First-principles data

gas-phase reaction Pt(CH2CHCH2)2 + N2H4 → Pt(CH2CHCH2)(NH2NH) + CH3CHCH2
functional: transition-state theory with Eckart tunneling on ωB97M-V//ωB97X-D3(BJ)
remark: this method missed its lab check on rates
log10 of the per-collision reaction probability at 100 °C in the high-pressure limit: -13.8
log10 of the per-collision reaction probability at 200 °C in the high-pressure limit: -12.0
log10 of the per-collision reaction probability at 300 °C in the high-pressure limit: -10.7
log10 of the per-collision reaction probability at 400 °C in the high-pressure limit: -9.9